Calculated properties

Within DFT-r2SCAN, TaNbVC2 in R3m is found to have a lattice constant a of 3.093 Å, a c of 21.66 Å, a density ρ of 9.681 g/cm3, a mean NN distance of 2.143 Å, a distance from tantalum to the closest atom in its first coordination shell of 2.143 Å and a longest Ta–X distance (X = first-shell neighbor) of 2.143 Å.
1T-FeCl₂ (started as C2/m) was studied in DFT-PBEsol, where its D(E) averaged from about 0.2 eV below to about 0.2 eV above E_F equals 0.761 states/eV per atom, its mean Fermi speed equals 1.564 10⁵ m/s, its spin polarization around the Fermi energy equals -100 % and its maximum local spin moment equals 3.423 μ_B. Measurements on FeCl2 (hexagonal, R-3m) find an ordered moment of 4.4 μB (for Fe, neutron diffraction).